## α-cristobalite aluminum phosphate
derived from diffusion Monte Carlo on cohesion (with LDA's fixed nodes) and from the RPA on formation and cohesion (on r2SCAN's orbitals) results
RPA underestimation of the cohesive energy: 0.32 eV per atom

## Ba3(BO3)2 (barium orthoborate) in R-3c, #167
derived from diffusion Monte Carlo on cohesion (with LDA's fixed nodes) and from the RPA on formation and cohesion (on r2SCAN's orbitals) results
RPA underestimation of the cohesive energy: 0.24 eV per atom

## Si3B22C4 in Cm
derived from diffusion Monte Carlo on cohesion (with LDA's fixed nodes) and from the RPA on formation and cohesion (on r2SCAN's orbitals) results
RPA underestimation of the cohesive energy: 0.41 eV per atom

## quartz (silica) in P3221, #154
derived from diffusion Monte Carlo on cohesion (with LDA's fixed nodes) and from the RPA on formation and cohesion (on r2SCAN's orbitals) results
RPA underestimation of the cohesive energy: 0.33 eV per atom

## Be3Al2C3 in P3m1, #156
derived from diffusion Monte Carlo on cohesion (with LDA's fixed nodes) and from the RPA on formation and cohesion (on r2SCAN's orbitals) results
RPA underestimation of the cohesive energy: 0.25 eV per atom

## B2SF4 in C2, #5
derived from diffusion Monte Carlo on cohesion (with LDA's fixed nodes) and from the RPA on formation and cohesion (on r2SCAN's orbitals) results
RPA underestimation of the cohesive energy: 0.33 eV per atom

## AlB3C3 in C2/m, #12
derived from diffusion Monte Carlo on cohesion (with LDA's fixed nodes) and from the RPA on formation and cohesion (on r2SCAN's orbitals) results
RPA underestimation of the cohesive energy: 0.44 eV per atom

## MgB2C6 in P21/c, #14
derived from diffusion Monte Carlo on cohesion (with LDA's fixed nodes) and from the RPA on formation and cohesion (on r2SCAN's orbitals) results
RPA underestimation of the cohesive energy: 0.40 eV per atom

## NaSbF6 (sodium hexafluoroantimonate) in R-3, #148
derived from diffusion Monte Carlo on cohesion (with LDA's fixed nodes) and from the RPA on formation and cohesion (on r2SCAN's orbitals) results
RPA underestimation of the cohesive energy: 0.31 eV per atom

## chalcopyrite BeCN2
derived from diffusion Monte Carlo on cohesion (with LDA's fixed nodes) and from the RPA on formation and cohesion (on r2SCAN's orbitals) results
RPA underestimation of the cohesive energy: 0.23 eV per atom

## Sb(BF4)F4 in Cmcm
derived from diffusion Monte Carlo on cohesion (with LDA's fixed nodes) and from the RPA on formation and cohesion (on r2SCAN's orbitals) results
RPA underestimation of the cohesive energy: 0.29 eV per atom

## BaCaB4C4 in P4/nbm
derived from diffusion Monte Carlo on cohesion (with LDA's fixed nodes) and from the RPA on formation and cohesion (on r2SCAN's orbitals) results
RPA underestimation of the cohesive energy: 0.45 eV per atom